| compound | symmetry | system | functional | calculated band gap [eV] |
|---|---|---|---|---|
| Pd₂Zn₃ | R-3m | - | HISS | 0.0 |
| HfSn₂O₆ | P-31m | +2.4% [0001] uniaxial strain | HSE06 | 4.9 |
| Cu₂CdSiTeS₃ | Cm | - | HSE06 | 1.7 |
| Zr₃ZnIn₂ | P4/mmm | - | HSE03 | 0.0 |